Calculated properties

crystal  system  functional  remark  core-level Zn 2p binding-energy shift (relative to its element's mean in the defect-free film) [eV]
amorphous InGaZnO4 of low density (5.24 g/cm³)  Zn atom (neighbours O at 1.93, 1.95 and 1.99 Å; H at 1.72 Å; nearest metal Zn at 2.85 Å; 1.72 Å from the defect) at an O vacancy holding one H (charge -1; as H on metal; the missing O was bonded to 2 In and 2 Zn; nearest metals Zn at 2.1 Å, In at 2.2 Å, In at 2.3 Å, Zn at 2.3 Å and Ga at 3.4 Å)  r2SCAN ΔSCF  not checked against measurements; a learned potential made the glass; it may ionize in a larger cell; metals trap two of the electrons, and in HSE06 such forms are almost never as stable as charge +1; without the cell's charged background, about 0.2 eV higher per unit of positive charge  -0.13